compound, symmetry, case, functional, remark, highest stable charge state [e], lower limit of the stable charge states [e]
3C-silicon carbide, F-43m, Re_C, r2SCAN with HSE06 band edges, a further charge may be stable, 3, 0.00